Calculations on a nearest-neighbor Ta_{Hf}–N_{O} pair in o-hafnium oxide (Pca2₁) (charge +1, spin 1/2, on the O site with 3 Hf at a mean 2.10 Å, about C1 symmetry, nucleus: O with 3 Hf at 2.03 to 2.15 Å, 2.84 Å from the atom with the most spin) with r2SCAN on HSE06 geometries (remark: the electron may be partly the host's own) yield a ¹⁷O nuclear quadrupole coupling e²Qq/h of 1.88 MHz and a spin density integrated over the atom's Voronoi cell of 0.019 electrons.